[HSE] C_O-H complex near the a-SiO2/a-InGaZnO4 interface, 6.7 Å into the amorphous InGaZnO4 from interface 2 (remark: one site in one model; one charge is only metastable; the glass itself may hold the carrier; the passivant doesn't stay bonded at the defect; includes a wider rearrangement of the stack; an unsure charge correction; this method missed its lab check): transition level above valence band of amorphous InGaZnO4 (+5/+4) = 3.04 eV
[r²SCAN] O vacancy next to 2 substitutional N on 2 neighboring O sites, near the interface of amorphous Al2O3 on amorphous InGaZnO4, 5.1 Å into the amorphous Al2O3 from interface 1 (remark: one site in one model; a metastable level in HSE06; the defect moves or rebonds away from this site; includes a wider rearrangement of the stack; an unsure charge correction; the same calculation in HSE06 missed its lab check): transition level above valence band of amorphous InGaZnO4 (+5/+4) = 1.51 eV
[HISS] an O vacancy with added S near the interface of amorphous HfO2 on amorphous InGaZnO4, 0.0 Å into the amorphous HfO2 from interface 1 (remark: one site in one model; one charge is only metastable; the glass itself may hold the carrier; includes a wider rearrangement of the stack; the same calculation in HSE06 missed its lab check): transition level above valence band of amorphous InGaZnO4 (+4/+3) = 3.89 eV